First-principles data

| crystal | space group | case | theory | remark | result |
|---|---|---|---|---|---|
| AgHgLiS4Si | I-4 | on the lattice of AgLiHgSiSe4 | DFT (PBEsol) | without LO-TO splitting | highest zone-center phonon frequency 448 cm-1 |
| Ag2AlGd2Y | I4mm | - | SevenNet-0 (machine-learned potential) | - | volume 24.7 Å³/atom |
| SrAg2Se2 | R-3m | - | DFT (r2SCAN) | - | hole mass (harmonic mean over directions) 0.190 m_e; energy relative to the P-3m1 structure 69.53 meV/atom |
| AlBTe4Zn | I-4 | - | DFT (PBEsol) | - | mean electron effective mass 0.41 m_e |
| PbRuTeO6 | P312 | +1% biaxial strain in the (0001) plane | DFT (PBEsol) | - | lowest optical phonon at the zone centre (negative if imaginary) 78.70 cm⁻¹ |
| CHf2In MAX phase | P6_3/mmc | - | PET-MAD-S 1.6 (machine-learned potential) | - | volume 17.5 Å³/atom |
| HfIr2Sc2 | P-3m1 | - | DFT (r2SCAN) | - | volume 19.7 Å³/atom |
| Br6F3LuY2 | C2/m | - | SCAN+rVV10 | - | mean electron effective mass 0.71 m_e |